When molybdomenite (PbSeO₃) is calculated with r2SCAN+rVV10, the net spin moment is 0.00 μ_B/atom. When CaDy₂Ta₂WN₆(010) surface (space group Cmcm, orthorhombic) is calculated with DFT-r2SCAN, the specific surface energy is 2.08 J/m^2.